Computed values

Ag₄Cu₃Al in R3m, No. 160, indium-for-silver substitution (site 1 of 4), 1 in 16 / PBEsol / density of states within about 0.4 eV of the Fermi energy 0.287 states/eV per atom
NiAgS₄ in P2/c, No. 13, neutral silver monovacancy, 24-atom cell / LDA / density of states within about 0.4 eV of the Fermi energy 0.577 states/eV per atom
hexagonal Ta₂N in P3̄1m, No. 162, chromium-for-tantalum substitution, 1 in 18 / r2SCAN / density of states within about 0.4 eV of the Fermi energy 0.372 states/eV per atom / spin polarization near the Fermi level 15.29 % / total spin magnetic moment of the cell 2.2 Bohr magnetons / largest local spin magnetic moment μ_spin 2.245 Bohr magnetons
Ca₂Ir₄ZnGa₃ in P4̄m2, No. 115 / PBEsol / density of states within about 0.4 eV of the Fermi energy 0.388 states/eV per atom
Ta4NbMo2C7 in Cm, Cr substituting for Mo (site 1 of 2), 1 in 6 / r2SCAN / density of states within about 0.4 eV of the Fermi energy 0.360 states/eV per atom / spin polarization near the Fermi level 3.09 % / total spin magnetic moment of the cell 2.539 Bohr magnetons / largest local spin magnetic moment μ_spin 2.378 Bohr magnetons
Hf₅Sb₃ in Fmmm, No. 69, neutral hafnium monovacancy (4-fold site), 32-atom cell / v2-sregTM / density of states within about 0.4 eV of the Fermi energy 0.549 states/eV per atom
La₄GeP₂Se in P2/m, No. 10, neutral oxygen in an interstitial position, 32-atom cell / LDA / density of states within about 0.4 eV of the Fermi energy 0.303 states/eV per atom
V₄C₂PS in P6̄m2, No. 187, boron-for-carbon substitution, 1 in 8 / LDA / density of states within about 0.4 eV of the Fermi energy 0.589 states/eV per atom
PtSSe in P3̄m1, No. 164 / r²SCAN+D3(BJ) / density of states within about 0.4 eV of the Fermi energy 0.112 states/eV per atom
WTiMo₂S₈ in Imm2, No. 44, neutral titanium-on-molybdenum antisite defect, 24-atom cell / GFN1-xTB (tight binding) (remark: doubtful: it relaxed to a cell whose proportions differ from the given one's by over 8%) / density of states within about 0.4 eV of the Fermi energy 0.632 states/eV per atom
CaCuSn in Pnma, No. 62 / MGGAC / density of states within about 0.4 eV of the Fermi energy 0.393 states/eV per atom
WAs₂ in C2/m, No. 12, neutral gold in an interstitial position, 36-atom cell / optB86b-vdW / density of states within about 0.4 eV of the Fermi energy 0.386 states/eV per atom
PtSeTe in P3m1, No. 156, neutral tellurium monovacancy (site 1 of 5), 45-atom cell / HSE06+D3(BJ) / density of states within about 0.4 eV of the Fermi energy 0.250 states/eV per atom
CaRuO3 in Pnma / r²SCAN+rVV10 / density of states within about 0.4 eV of the Fermi energy 0.325 states/eV per atom / spin polarization near the Fermi level -93.64 % / largest local spin magnetic moment μ_spin 1.262 Bohr magnetons
IrBi₃O₇ in Cmcm, No. 63 / HSE06 / density of states within about 0.4 eV of the Fermi energy 0.266 states/eV per atom
TiNb₂C₂ in C2/c, No. 15, silver-for-titanium substitution, 1 in 6 / PBEsol / density of states within about 0.4 eV of the Fermi energy 0.467 states/eV per atom
Nb₂CN in Imm2, No. 44 / optB88-vdW / density of states within about 0.4 eV of the Fermi energy 0.506 states/eV per atom
Mg₂Pd₉Au in P4/mmm, No. 123, neutral magnesium-on-palladium antisite defect (site 1 of 4), 24-atom cell / MS0 / density of states within about 0.4 eV of the Fermi energy 0.767 states/eV per atom
Fe₁₂CoGe₃ in Pm3̄m, No. 221, silicon-for-germanium substitution, 1 in 6 / PBEsol / density of states within about 0.4 eV of the Fermi energy 1.036 states/eV per atom / spin polarization near the Fermi level -12.53 % / total spin magnetic moment of the cell 48.32 Bohr magnetons / largest local spin magnetic moment μ_spin 2.518 Bohr magnetons
Sc₆SnSe₅ in C2/m, No. 12, aluminum-for-scandium substitution (site 1 of 2), 1 in 24 / HSE06 / density of states within about 0.4 eV of the Fermi energy 0.398 states/eV per atom
Sc3In2Al in P4/mmm, neutral Al vacancy, 24-atom cell / HSE06 / density of states within about 0.4 eV of the Fermi energy 0.608 states/eV per atom
SrIrGe₃ in I4mm, No. 107, neutral germanium monovacancy (5-fold site), 25-atom cell / r2SCAN / density of states within about 0.4 eV of the Fermi energy 0.370 states/eV per atom
Ag₆Cu₅Al in Amm2, No. 38, neutral silver monovacancy (next to 8 Ag, 2 Al and 2 Cu), 36-atom cell / HSE06 / density of states within about 0.4 eV of the Fermi energy 0.254 states/eV per atom
CuAlSe₂ in R3m, No. 160, cadmium-for-aluminum substitution, 1 in 7 / MS1 / density of states within about 0.4 eV of the Fermi energy 0.155 states/eV per atom
HfSnS2 in R-3m, neutral S vacancy, 36-atom cell / AM05 / density of states within about 0.4 eV of the Fermi energy 0.463 states/eV per atom
ScBiSe in P4/nmm, No. 129, neutral hydrogen in an interstitial position, 24-atom cell / PBEsol / density of states within about 0.4 eV of the Fermi energy 0.476 states/eV per atom
Ta₆WC₇ in P1̄, No. 2, neutral carbon monovacancy (site 2 of 4), 42-atom cell / optPBE-vdW / density of states within about 0.4 eV of the Fermi energy 0.342 states/eV per atom
Nb₂Co₂Al in C2/m, No. 12 / HSE06 / density of states within about 0.4 eV of the Fermi energy 0.623 states/eV per atom
LaIrSn in P31m, No. 157, arsenic-for-tin substitution, 1 in 9 / PBEsol / density of states within about 0.4 eV of the Fermi energy 0.538 states/eV per atom
SrPdAuGa₂ in Cmme, No. 67, cadmium-for-palladium substitution, 1 in 6 / r2SCAN / density of states within about 0.4 eV of the Fermi energy 0.465 states/eV per atom
V3Mo2Ru in Cmmm / r2SCAN / density of states within about 0.4 eV of the Fermi energy 0.573 states/eV per atom
AgCuAl₆ in Fm3̄m, No. 225, manganese-for-copper substitution, 1 in 4 / LDA / density of states within about 0.4 eV of the Fermi energy 0.409 states/eV per atom / total spin magnetic moment of the cell 2.285 Bohr magnetons / largest local spin magnetic moment μ_spin 2.300 Bohr magnetons